compound & symmetry & method & result \\
\hline
TiTaMn & Imma & r2SCAN meta-GGA & mean Bader charge (Ti) 1.21 e; mean Bader charge (Ta) -0.35 e; mean Bader charge (Mn) -0.86 e \\
ZnC4N2S4O8F12 & P21/c & r2SCAN+rVV10 & mean Bader charge (Zn) 1.50 e; mean Bader charge (C) 1.93 e; mean Bader charge (N) -1.80 e; mean Bader charge (S) 3.28 e; mean Bader charge (O) -1.36 e; mean Bader charge (F) -0.66 e \\
Ca2Rh5Ga2Ge & P4/mbm & r2SCAN meta-GGA & mean Bader charge (Ca) 1.34 e; mean Bader charge (Rh) -0.71 e; mean Bader charge (Ga) 0.29 e; mean Bader charge (Ge) 0.29 e \\
Rh4PdZn5 & P4/mmm & r2SCAN meta-GGA & mean Bader charge (Rh) -0.48 e; mean Bader charge (Pd) -0.43 e; mean Bader charge (Zn) 0.47 e \\